Cmcm ScGe(010)/Fmmm Rb2P3(011); r2SCAN+rVV10; minimum atom–atom distance between film and substrate: 2.63 Å; interface dipole barrier: 1.70 eV
I4/mcm Cr5B3(001)/Fm-3m MgSe(100); r2SCAN+rVV10; minimum atom–atom distance between film and substrate: 2.53 Å; interface dipole barrier: 1.39 eV